Calculated properties

Within r2SCAN, the (100) facet of ZrOSe (space group P4/nmm) (9.1 Å film) is found to have an average nearest-neighbor distance of 2.358 Å, a vertical distance between the film's topmost and bottommost nuclei of 8.613 Å and a min. internuclear distance of 2.028 Å.